With DFT-r2SCAN, we obtain for La4In3Ga in P4/mmm an atomic volume of 29.9 Å^3/atom.

With r²SCAN+rVV10, we obtain for Rb2PbZnI6 in R3 an atomic volume of 45.2 Å^3/atom.

With DFT-r2SCAN, we obtain for rhombohedral Ga<sub>4</sub>Ir<sub>2</sub>RuLa in R-3m an atomic volume of 17.3 Å^3/atom.

With DFT-r2SCAN, we obtain for MgZn4Sn in F-43m an atomic volume of 17.4 Å^3/atom.